First-principles data

r2SCAN+rVV10 predicts that a single Rh adatom on Ag(111) (remark: this method missed its lab check on barriers) has an Ed (hopping, easiest direction) of 0.042 eV.

RPBE predicts that Mo/Al(111) (single adatom, 1.5% biaxial tensile strain) (remark: not checked against measurements; functionals disagree on its spin) has an Ed (hopping, easiest direction) of 0.429 eV and an exchange-mechanism migration barrier of the adatom at the surface of 0.106 eV.

RPBE predicts that Mg_1 on Mo(100) (remark: the same calculation in r2SCAN+rVV10 missed its lab check on barriers; the program warned about an electronic state) has an Ed (hopping, easiest direction) of 0.442 eV.

GGA-PBEsol gives an isolated Al atom on a single WSe2 layer (remark: the same calculation in r2SCAN+rVV10 missed its lab check on barriers; the program warned about an electronic state) an Ed (hopping, easiest direction) of 0.235 eV.

GGA-PBEsol gives Co/Cu(100) (single Co adatom, 0.25 ML Cl) (remark: not checked against measurements; the added element's arrangement is assumed) an Ed (hopping, easiest direction) of 0.361 eV.

r2SCAN+rVV10 predicts that Mn/Ru(0001) (single adatom, 3% biaxial tensile strain) (remark: not checked against measurements; the program warned about an electronic state) has an Ed (hopping, easiest direction) of 0.209 eV.

r2SCAN+rVV10 predicts that Ti_1 on Fe(100) (remark: this method missed its lab check on barriers; functionals disagree on its spin) has an Ed (hopping, easiest direction) of 0.490 eV and an exchange-mechanism migration barrier of the adatom at the surface of 1.053 eV.

GGA-PBEsol gives a single Mg adatom on W(110) (remark: the same calculation in r2SCAN+rVV10 missed its lab check on barriers) an Ed (hopping, easiest direction) of 0.241 eV.

GGA-PBEsol gives Cr_1 on Ir(100) (remark: the same calculation in r2SCAN+rVV10 missed its lab check on barriers; functionals disagree on its spin) an Ed (hopping, easiest direction) of 0.886 eV.

RPBE gives Zn_1 on Rh(110) (remark: the same calculation in r2SCAN+rVV10 missed its lab check on barriers) an Ed (hopping, easiest direction) of 0.286 eV, a hopping barrier in the direction with the second-lowest diffusion barrier of 0.858 eV and an exchange-mechanism migration barrier of the adatom at the surface of 0.801 eV.

GGA-PBEsol predicts that a single In atom adsorbed on the Cl-passivated Si(100)-2×1 surface with one Cl per dimer atom (remark: the same calculation in r2SCAN+rVV10 missed its lab check on barriers) has an Ed (hopping, easiest direction) of 0.444 eV and a hopping barrier in the direction with the second-lowest diffusion barrier of 0.444 eV.

rev-vdW-DF2 gives a single Hf adatom on bare NiAl(110) (remark: the same calculation in r2SCAN+rVV10 missed its lab check on barriers) an Ed (hopping, easiest direction) of 0.652 eV and a hopping barrier in the direction with the second-lowest diffusion barrier of 0.841 eV.

r2SCAN+rVV10 gives Zr_1 on Pt(100) (remark: this method missed its lab check on barriers) an Ed (hopping, easiest direction) of 1.453 eV and an exchange-mechanism migration barrier of the adatom at the surface of 0.609 eV.

rev-vdW-DF2 gives an individual Pt atom on an uncovered RuAl(110) substrate (remark: the same calculation in r2SCAN+rVV10 missed its lab check on barriers) an Ed (hopping, easiest direction) of 0.534 eV.

r2SCAN+rVV10 gives S_1 on Zr(0001) (remark: this method missed its lab check on barriers; the slab's magnetism may be an artefact) an Ed (hopping, easiest direction) of 0.228 eV.

rev-vdW-DF2 gives an isolated Pb atom on a single MoSe2 layer (remark: the same calculation in r2SCAN+rVV10 missed its lab check on barriers) an Ed (hopping, easiest direction) of 0.126 eV.